Simulation summary

gas-phase oxidative addition Rh(C2H4)Cp + CH3OH → RhH(C2H4)(CH3O)Cp; r2SCAN-D4//ωB97X-D3(BJ) (remark: the same calculation in ωB97M-V missed its lab check on activation energies); activation enthalpy at 298 K (from separated reactants, singlet path): -13.4 kJ/mol
gas-phase oxidative addition Ru(cod)(CO)2 + NH3 → RuH(NH2)(cod)(CO)2, cod: 1,5-cyclooctadiene; PW6B95-D3(BJ)//ωB97X-D3(BJ) (remark: the same calculation in ωB97M-V missed its lab check on activation energies); activation enthalpy at 298 K (from separated reactants, singlet path): 92.6 kJ/mol
gas-phase reaction AlEt3 + HF → AlEt2F + C2H6; ωB97M-V//PBE0-D3(BJ) (remark: not checked against measurements; the reactants first form a complex; the barrier from the reactants' complex may be much higher); activation enthalpy at 298 K (one step, from separated reactants): -28.3 kJ/mol; Gibbs energy of activation at 298 K and 1 bar (one step, from separated reactants): 13 kJ/mol; Gibbs energy of activation at 500 K and 1 bar (one step, from separated reactants): 41 kJ/mol; Gibbs energy of activation at 700 K and 1 bar (one step, from separated reactants): 69 kJ/mol
gas-phase reaction WF6 + Si(OOH)(OSiH3)3 → W(OOSi(OSiH3)3)F5 + HF, second reactant: a molecular model of a hydroperoxide; surface modeled: silica; ωB97M-V//ωB97X-D3(BJ) (remark: not checked against measurements); activation enthalpy at 298 K (from separated reactants, singlet path): 71.8 kJ/mol
the gas-phase oxidative addition WCp2 + CH3OH → WH(CH3O)Cp2; ωB97M-V//ωB97X-D3(BJ) (remark: this method missed its lab check on activation energies; strong spin-orbit coupling is left out); activation enthalpy at 298 K (from separated reactants, triplet path): 116.7 kJ/mol
the gas-phase reaction HiPr-amd → CH3CH(CH3)NHC(CH3)NH + CH3CHCH2, HiPr-amd: N,N'-diisopropylacetamidine; RPBE//PBE0-D3(BJ) (remark: the same calculation in ωB97M-V missed its lab check on main-group barriers); activation enthalpy at 298 K (one step): 238.0 kJ/mol
gas-phase reaction Si(CH3)3(NHSi(CH3)3) + Si(OH)2(OSiH3)2 → Si(CH3)3(OSi(OH)(OSiH3)2) + Si(CH3)3(NH2), second reactant: a molecular model of a geminal silanol; surface modeled: silica; PW6B95-D3(BJ)//ωB97X-D3(BJ) (remark: not checked against measurements); activation enthalpy at 298 K (from separated reactants, singlet path): 50.9 kJ/mol
gas-phase reaction GeEt4 → GeHEt3 + C2H4; ωB97M(2)//PBE0-D3(BJ) (remark: not checked against measurements); activation enthalpy at 298 K (one step): 379.0 kJ/mol